[rev-vdW-DF2//r2SCAN+rVV10] Br-covered Ge(100) at 12.5 Br atoms/nm², starting from the clean p(2×2) buckled-dimer surface, removal of one surface atom as GeBr2(g), surface unit cell of 1.28 nm² (remark: not checked against measurements; a rebuilt layer, which a real surface needn't reach; an upper bound): removal energy (at the easiest site found, with any ligands taken from the surface) = 1.46 eV
[scalar-relativistic CCSD(T)] isolated system of one neutral yttrium atom and one neutral silver atom, lowest electronic state found, classical scattering, repulsive part of the potential, vs. center-of-mass energy (remark: not checked against measurements; less sure, as one determinant describes the pair poorly): momentum-transfer cross section (at 100 eV) = 4.81 Å², momentum-transfer cross section (at 300 eV) = 3.09 Å², momentum-transfer cross section (at 1000 eV) = 1.78 Å², momentum-transfer cross section (at 3000 eV) = 0.943 Å²
[r2SCAN-D4//PBE0-D3(BJ)] gas-phase reaction Cu(hfac)2(py) → Cu(hfac)2 + pyridine, hfac: hexafluoroacetylacetonato, py: pyridine (remark: this method missed its lab check): bond dissociation enthalpy at 298 K = 73.3 kJ/mol
[r2SCAN+rVV10] AlMe2Cl adsorbed on amorphous SiO2 with 4.1 Si-CH3 per nm², 0.69 intact molecules per nm² (remark: not checked against measurements; one small patch, and a learned potential made the glass; counts from the monomer, though the vapour can be largely dimers): adsorption energy (negative if bound) = -0.99 eV
[ωB97X-D3(BJ)] abstraction AlH(CH3)2(g) + NH2(g) → Al(CH3)2(g) + NH3(g): Al-H distance (reacting bond in the first reactant) = 1.59 Å, Al-H Mayer bond order (reacting bond in the first reactant) = 0.94, Hirshfeld charge on the Al in the first reactant = 0.55 e
[ωB97M-V/SMD//B3LYP-D4] aqueous Si-O scission with OH⁻ as the etching species (Si(OH)2F-OSiH3 cluster for SiO2), 2 extra explicit H2O, [etchant] = 1 M, associative pathway (remark: this method missed its lab check): Gibbs energy barrier at 25 °C (largest rise from the reactants or any minimum reached first) = 55.9 kJ/mol, log10 of the Eyring rate per bond in s⁻¹ (25 °C, 1 mol/L of etchant) = 3.0, log10 of the second-order Eyring rate constant per bond in L mol⁻¹ s⁻¹ (25 °C, dilute limit) = 9.3
[PBE0-D3(BJ)] gaseous [HfBr4]2: shortest Hf-Br distance (centre to ligand) = 2.443 Å, longest Hf-Br distance (centre to ligand) = 2.794 Å, intrinsic atomic orbital charge on the central Hf = 1.01 e, Bader charge on the central Hf = 2.29 e, distance between the two central atoms = 4.125 Å
[DFT-PBEsol] hydroxylated α-Al2O3(0001) slab bearing 15.3 bridging OH per square nanometer of surface, band of the bend of OH bonded to two Al (the 4th highest in wavenumber of 4 such; 4 modes per cell) at the reacting site before the step O-H* + O-MoF5* → (O)2MoF4* + HF (earlier: MoF6 binds at O-H and loses F as HF), 1.4 nm² supercell (remark: such values missed their lab check in r2SCAN+rVV10; less sure, as it couples to atoms that were held): harmonic wavenumber (intensity-weighted mean) = 670 cm-1
[DFT-r2SCAN] IrAl [Pm-3m]: bulk density of states at the Fermi level = 0.181 states/(eV atom)
[DFT-HSE06] GaAs (gallium arsenide), Sn atom occupying an As lattice site, most stable geometry for each charge state: transition level above valence band (0/-1) = 0.21 eV, pressure coefficient of the transition level's height above the valence band (0/-1) = -1 meV/GPa, pressure coefficient of the transition level's depth below the conduction band (0/-1) = 118 meV/GPa [experiment: GaAs (F-43m): defect level above the valence band 171 meV, or 0.171 eV (for Sn, acceptor, As site)]
[transition-state theory on optB88-vdW//r2SCAN+rVV10] amorphous Si3N4 with 4.3 NH2 and 4.3 NH per nm², reaction N-H* + Ta(NtBu)(NMe2)3 → N-Ta(NHtBu)(NMe2)3* (Ta(NtBu)(NMe2)3 = (tert-butylimido)tris(dimethylamido)tantalum), 1.16 nm² cell, gas at 10 Pa (remark: r2SCAN+rVV10 missed its lab check on sticking probabilities; crowded by its periodic images; its edge-sharing tetrahedra may be unusually reactive; one patch of a glass that a learned potential made; the product can fall back, so it assumes a further step that takes 1 s; the slab has a lower form; with estimated vibrations): log10 of the net rate per site in s⁻¹, ignoring competing reactions (150 °C) = 1.4, log10 of the net rate per site in s⁻¹, ignoring competing reactions (250 °C) = -2.1, log10 of the net rate per site in s⁻¹, ignoring competing reactions (350 °C) = -4.5, log10 of the net rate per site in s⁻¹, ignoring competing reactions (450 °C) = -6.3
[r2SCAN+rVV10] polar orthorhombic (Pca21) ZrO2 with Ba on 3.12% of the cation sites and compensating vacancies on 1.56% of the O sites, Zr31BaO63 SQS supercell, one configuration, matched to the polar phase's (001) plane at -3% biaxial strain, own lowest-energy orientation: volume per cation site = 33.69 Å³, mean in-plane stress (positive if tensile) = -4.4 GPa